Calculated properties

We ran PBEsol on HSE06 geometries on a Cr dopant on a Zr site in m-ZrO$_{2}$ (charge 0, spin 1, about C1 symmetry, nucleus: O with 1 Cr at 2.02 Å and 3 Zr at 2.19 to 2.30 Å, 2.02 Å from the atom with the most spin) and found that its a$_{iso}$(¹⁷O) is 1.00 MHz, its ¹⁷O dipolar hyperfine coupling T (A∥ = a$_{iso}$ + 2T) is 1.95 MHz, its quadrupolar coupling constant χ of oxygen-17 is -1.96 MHz and its spin density integrated over the atom's Voronoi cell is -0.004 electrons.

We ran r2SCAN on diffusion of the interstitial F along the coincidence interface of Al-terminated θ-CuAl2(001) with O-terminated α-quartz SiO2(0001) (domain-matched at 3:5 surface unit cells, 15° twist, SiO$_{2}$ carrying strains of 3.5% and -0.4%) (remark: this method missed its lab check; an idealized interface) and found that its point-defect segregation energy from bulk CuAl$_{2}$ (negative if exothermic) is -1.84 eV.

We ran r2SCAN+rVV10//rev-vdW-DF2 on NH$_{3}$ on the methylcyclopentadienyl-modified Rh(111) slab (initial MeCp surface density 1.9 per nm²) (lateral cell area: 1.57 nm²) (remark: the same calculation in rev-vdW-DF2 missed its lab check on clean surfaces; the slab's lower magnetic state isn't used; the clean surface's cell may differ in width) and found that its adsorption energy penalty vs. the clean surface (positive = weaker binding) is 0.29 eV.

When O vacancy with added N near the amorphous SiO$_{2}$/amorphous InGaZnO$_{4}$ interface (6.3 Å into the a-InGaZnO$_{4}$ from interface 2) is calculated with HSE06 (remark: one site in one model; this method missed its lab check), the Fermi contact coupling of 14N at the atom carrying the most spin, charge state 0 is 24.4 MHz.